Computed values

When Hf7TiO16 (P1) is calculated with DFT-r2SCAN, the large-polaron binding energy for holes is 251 meV and the large-polaron binding energy for electrons is 627 meV.